Simulation summary

According to DFT (r2SCAN), the Hf2Mn3Si(11-20) surface (P63/mmc, #194) has a surface energy of 2.09 J m-2.